Calculated properties

## Nb4WGe3 (I4/mcm, no. 140), (101) surface, 11.4 Å film
GGA-PBEsol results
γ_surf: 2.16 J/m2